Calculated properties

| formula | system | method | remark | segregation energy at the most stable site, relative to a substitutional site in bulk Mo (negative = favorable segregation) [eV] |
|---|---|---|---|---|
| bcc Mo Σ13 (510)[001] symmetric tilt grain boundary containing Cr | 1 solute atom per 0.76 nm² | DFT-r2SCAN | this method missed its lab check | -0.48 |